Computed values

Task: estimate the LDA on rescaled PBEsol geometries result for the step along [001] on the (110) surface of Ag (Fm-3m) (unreconstructed, one layer high, from the vicinal (650) surface with terraces 15.8 Å wide) (remark: the same calculation in r2SCAN+rVV10 missed its lab check; not converged with the slab's thickness or the k-mesh).
Answer: ledge formation energy per edge repeat unit 125 meV and step energy per unit length 31.2 meV/Å

Q: What does r2SCAN on r2SCAN+rVV10 geometries give for a Si atom (bonded to N and 3 C) of intact adsorbed trimethyl(pyrrolidino)silane on Ru(0001) (clean surface) (adsorption density 0.99 nm⁻²)?
A: The Si Bader charge (ground state) is 2.84 e.

Q: What does rev-vdW-DF2 + harmonic transition-state theory give for diffusion of subsurface H toward the Si-terminated NiSi2(111) surface (the most weakly bound atom of an adsorbed layer of 9.8 H atoms/nm² (5 per cell), with the others left on the surface, from its most stable site up to 2.58 Å deep to that on the surface, no tunneling) (remark: not checked against measurements)?
A: The log₁₀ k (T = 200 °C, k in s⁻¹) is 10.2, the log₁₀ k (T = 300 °C, k in s⁻¹) is 10.8 and the log₁₀ k (T = 400 °C, k in s⁻¹) is 11.1.

Task: estimate the HSE06 on r2SCAN+rVV10 geometries result for tetragonal (P42/nmc) Hf0.5Zr0.5O2 with Al on 6.25% of the cation sites and compensating vacancies on 1.56% of the O sites (clamped to the polar phase's (111) plane at +1% biaxial strain, in its own lowest orientation, one quasi-random Hf15Zr15Al2O63 cell) (remark: not checked against measurements; the tetragonal cell is distorted, and is tetragonal only on average).
Answer: highest occupied state relative to that of the polar Pca2_1 film (anion alignment) -0.09 eV and CBM relative to the polar Pca21 film's CBM, anion-aligned 0.50 eV

Task: estimate the rev-vdW-DF2 result for Zr(NEtMe)4 adsorbed on bare C54-TiSi2(001) (undissociated, 0.64 molecules/nm²) (remark: not checked against measurements; the thin slab distorts; the surface is metastable, as it has a lower form; a bond of the surface opens).
Answer: adsorption energy, negative when adsorption is favourable -3.08 eV

Q: What does LDA give for monoclinic (P21/c) HfO2 with Si on 6.25% of the cation sites (clamped to the polar phase's (001) plane at +2% biaxial strain, in its own lowest orientation, one quasi-random Hf30Si2O64 cell) (remark: not checked against measurements)?
A: The ε_r^S (static, mean) is 17.6, the static out-of-plane κ at fixed strain, long and twofold axes in the film plane is 19.4, the mean optical dielectric constant is 4.88, the ε_min^S (static, smallest principal value) is 15.4, the intermediate principal static dielectric constant at constant strain is 17.7 and the highest principal static relative permittivity at constant strain is 19.6.

Q: What does r2SCAN+rVV10 give for 4H-SiC(0001), with one H on each top Si atom, after adsorbing 12.2 H per nm² (0.98 nm² surface cell) (remark: a rebuilt layer, which a real surface needn't reach; on the hexagonally stacked one of this polytype's two terraces)?
A: The mean Bader charge before modification of surface C bonded to 1 H of the added atoms is -2.89 e, the avg. Bader partial charge, surface C carrying 1 added H, after modification is -2.18 e, the initial mean bond distance to back-bonded Si neighbors, intact bonds, for surface C that takes up 1 added H is 1.884 angstrom and the average backbond length to Si after the modification for surface C bound to 1 of the added H (intact backbonds only) is 1.874 angstrom.

Q: What does r2SCAN-D4//ωB97X-D3(BJ) give for the gas-phase dissociative ionization e⁻ + SbH2(iPr) → SbH2⁺ + iPr + 2 e⁻ (remark: not checked against measurements)?
A: The thermochemical threshold at 0 K is 10.74 eV.

Q: What does transition-state theory on ωB97M(2)//ωB97M-V give for the gas-phase reaction Bi(iPr)3 → BiH(iPr)2 + propene (remark: not checked against measurements)?
A: The log10 of the HPL rate constant k∞ in s⁻¹ at 200 °C is -12.2, the log10 of the HPL rate constant k∞ in s⁻¹ at 300 °C is -7.7 and the log10 of the HPL rate constant k∞ in s⁻¹ at 400 °C is -4.5.

Task: estimate the r2SCAN result for Ga-site Mg at a perfect (undissociated) screw dislocation in gallium arsenide GaAs (F-43m) (Burgers vector 1/2⟨110⟩, line along ⟨110⟩, core structure: glide set, reconstructed with a double period, one defect per 16.0 Å of line).
Answer: distance between Mg and its closest neighboring atom at the core, charge -1 2.57 angstrom, Löwdin atomic charge of Mg at the dislocation core (defect charge state -1) 1.44 e, core-centre distance of the minimum-energy site, charge -1 2.8 angstrom and excess Voronoi volume, in the undecorated dislocation core, of the lowest-energy site for defect charge -1 5.6 %

Task: estimate the HSE06 ΔSCF on r2SCAN+rVV10 geometries result for a Hf atom (in C3H11HfO6Ti; bonded to 4 O, and to 2 O of the surface) of the adsorbed product of the step Hf-O-H* + Ti(OMe)4 → Hf-O-Ti(OMe)3* + MeOH (earlier: HfCl4 binds at O-H and loses Cl as HCl, then H2O replaces the grafted group's Cl with OH, releasing HCl (three times)) on (101) surface of α-cristobalite SiO2 with a single-silanol density of 4.9 nm⁻² (adsorption density 0.61 nm⁻²) (remark: not checked against measurements; the product may have lower forms; less sure for a transition metal in a compound).
Answer: shift in Hf 4f7/2 core ionisation energy relative to hafnium attached to 4 Cl in HfCl4 gas -1.78 eV

Q: What does PBEsol give for randomly placed C atoms on N sites in TaN (P-6m2) (5.9 per 100 lattice sites, or 12% of the N sites)?
A: The typical C–C nearest-neighbor distance is 2.95 angstrom, the typical separation of C from its nearest N neighbour is 2.87 angstrom, the typical separation of C from its nearest Ta neighbour is 2.21 angstrom, the typical N–N nearest-neighbor distance is 2.86 angstrom, the typical separation of N from its nearest Ta neighbour is 2.21 angstrom and the typical Ta–Ta nearest-neighbor distance is 2.86 angstrom.

Task: estimate the r2SCAN result for a Ga atom (bonded to 4 O; 2.64 Å from the defect) at interstitial H (charge -1; as H on metal; nearest metals Ga at 1.7 Å, Zn at 1.8 Å, Ga at 2.2 Å, Ga at 2.6 Å and In at 3.5 Å) in amorphous In-Ga-Zn-O (In:Ga:Zn = 1:3:6) (remark: such values missed their lab check; a learned potential made the glass; usually not the lowest form at this charge).
Answer: C_Q (e²qQ/h) of ⁷¹Ga 16.2 MHz and η_Q 0.22

Q: What does optB88-vdW//rev-vdW-DF2 give for AlCpCl adsorbed on Al/Ni-terminated NiAl(110) (remark: the same calculation in rev-vdW-DF2 missed its lab check)?
A: The reaction energy to form it from solid aluminum and gaseous CH4, HCl and H2 is 3.08 eV.

Task: estimate the PBEsol on r2SCAN geometries result for an extra Al atom in silicon-rich hydrogenated amorphous silicon nitride (SiN:H) with 13% H (charge +1, Fermi level at mid-gap, mean over cells' lowest sites) (remark: not checked against measurements; the glass is a bond-switching model).
Answer: E_sol vs. bulk Al 0.35 eV and solution energy relative to a free aluminum atom -3.46 eV

Q: What does optB88-vdW//rev-vdW-DF2 give for SiF3 on the (111) surface of rhodium (remark: the same calculation in rev-vdW-DF2 missed its lab check)?
A: The formation energy relative to HF(g), SiH4(g) and H2(g) is -5.16 eV.

Q: What does r2SCAN-D4//ωB97X-D3(BJ) give for the gas-phase dissociative ionization e⁻ + GeMe3(CH2tBu) → GeMe2(CH2tBu)⁺ + CH3 + 2 e⁻ (remark: not checked against measurements)?
A: The thermochemical threshold at 0 K is 9.19 eV.

Q: What does BEEF-vdW on rescaled rev-vdW-DF2 geometries give for outward diffusion of H at the Si-terminated CoSi2(111) surface (2.0 H atoms/nm², from its most stable site up to 2.58 Å deep to that on the surface) (remark: not checked against measurements; the thin clean slab is slightly more stable with its upper planes slid)?
A: The energy barrier for the entire pathway, neglecting zero-point vibrational energy is 0.13 eV.

Q: What does optB88-vdW//rev-vdW-DF2 give for the elementary step CH3C(C)O* + * → CH3CC* + O* on RuAl(100) with Al termination (remark: the same calculation in rev-vdW-DF2 missed its lab check)?
A: The reaction barrier measured from the adsorbed reactant is 1.32 eV.

Task: estimate the r2SCAN result for oxygen vacancy in amorphous indium–gallium–zinc oxide (In:Ga:Zn atomic ratio 2:1:3) (N = 162 atoms, sample 3) (remark: a learned potential made the glass; not checked against measurements).
Answer: site-averaged energy over all O sites above the lowest-energy form found, q = +2, locally relaxed 1.79 eV and σ(E) across all O sites, charge state +2, local relaxation only 0.71 eV

Q: What does scalar-relativistic MP2 give for a pair of neutral Mo and I atoms in vacuum (energy: CM frame, scattering: classical, potential: repulsive part, state: lowest found) (remark: not checked against measurements)?
A: The momentum transfer cross-section σ_mt at a collision energy of 100 eV is 5.64 Å², the momentum transfer cross-section σ_mt at a collision energy of 300 eV is 3.55 Å², the momentum transfer cross-section σ_mt at a collision energy of 1000 eV is 1.94 Å² and the momentum transfer cross-section σ_mt at a collision energy of 3000 eV is 1.05 Å².

Task: estimate the r2SCAN result for the scandium nickel phosphide ScNiP (Pnma) (cell setting with b < a < c).
Answer: length of lattice vector a 6.326 angstrom, b-axis length 3.730 angstrom and cell length c 7.034 angstrom

Task: estimate the scalar-relativistic Hartree-Fock result for a pair of neutral Cd and Os atoms in vacuum (state: lowest found, energy reference: free atoms) (remark: not checked against measurements; lacks spin-orbit coupling, which matters here).
Answer: interatomic potential at 1.8 Å 12.03 eV, interatomic potential at 2 Å 5.422 eV, interatomic potential at 2.2 Å 2.416 eV, interatomic potential at 2.4 Å 1.130 eV and interatomic potential at 2.6 Å 0.664 eV

Q: What does r2SCAN+rVV10 give for AlMeCl2 adsorbed on Si0.5Ge0.5(100)-(2×1), with one H on each dimer atom (undissociated, 0.82 molecules/nm²) (remark: one random arrangement of the alloy)?
A: The E_def,surf is 0.11 eV, the distortion energy of the adsorbate, E_dist,ads is 0.18 eV, the ΔE_int of the deformed adsorbate and slab is -1.04 eV and the dispersion component of the adsorption energy from the nonlocal correlation functional is -0.32 eV.

Q: What does binary-encounter-Bethe (BEB) theory on Hartree-Fock orbitals with an ωB97M-V threshold give for gaseous Pb(OH)2 (name: dihydroxolead) (remark: not checked against measurements; too low, as an outer core shell is left out)?
A: The k_iz (Maxwellian, T_e = 2 eV) is 1.6e-16 m³/s, the k_iz (Maxwellian, T_e = 3 eV) is 1.4e-15 m³/s, the k_iz (Maxwellian, T_e = 5 eV) is 9.4e-15 m³/s and the k_iz (Maxwellian, T_e = 10 eV) is 4.9e-14 m³/s.

Q: What does optB88-vdW//rev-vdW-DF2 give for the reaction IrF* → Ir* + F* on Ir(211) precovered with 7.3 CO per nm² (surface cell area 1.09 nm²) (remark: the same calculation in rev-vdW-DF2 missed its lab check on clean surfaces' barriers; the layer rearranges into a higher form than its reference, and a lower one may exist; the layer has a lower arrangement that the search missed)?
A: The reaction barrier measured from the adsorbed reactant is 0.82 eV.

Task: estimate the LAK on r2SCAN geometries result for a Zn atom (bonded to 4 O; 3.05 Å from the defect) at an O vacancy (charge +2; the missing O was bonded to 3 In and 1 Zn; nearest metals In at 2.2 Å, In at 2.4 Å, Zn at 2.5 Å, In at 2.5 Å and Zn at 3.1 Å) in InGaZnO4 in the amorphous phase (remark: such values missed their lab check; a learned potential made the glass).
Answer: nuclear quadrupole coupling constant C_Q of ⁶⁷Zn -16.1 MHz

Q: What does r2SCAN give for wurtzite GaN with B on 12.5% of the cation sites (stress-free, one quasi-random Ga42B6N48 cell) (remark: not checked against measurements)?
A: The unit-cell dimension a is 3.105 angstrom and the cell length c is 5.067 angstrom.

Q: What does r2SCAN+rVV10 give for a Si dangling bond (backed by three O) near the interface of SiO2 on Si0.75Ge0.25(001) strained to Si (3.6 Å into the amorphous SiO2 from interface 2, total charge 0, reaction: Si-H + H2O → Si-OH + H2) (remark: one path at one site in one model; not checked against measurements)?
A: The forward activation energy is 1.50 eV.

Task: estimate the r2SCAN+rVV10//rev-vdW-DF2 result for WO2Cl2* + H* → WO2Cl* + HCl* on Si-terminated tetragonal WSi2(112) (remark: this method puts whole depositions too far uphill).
Answer: Δ_rE for separately adsorbed species 1.03 eV

Task: estimate the PBE0-D3(BJ)//ωB97X-D3(BJ) result for bond scission in a free Fe(CO)5 molecule to form Fe(CO)4 and CO (remark: not checked against measurements; the double hybrid and the other functionals disagree; a ground state's spin is unsure).
Answer: BDE at 0 K 1.58 eV

Task: estimate the PBEsol result for the band of the wag of PH2 bonded to Si (one mode per cell) at the reacting site after the step PH3(g) → PH2* + H* (at two neighbouring top atoms (bare Si and bare Si)) on Si(111) slab with H atoms on the remaining surface sites (cell area 1.2 nm²) (remark: the product may have lower forms).
Answer: harmonic normal-mode frequency 604 cm^-1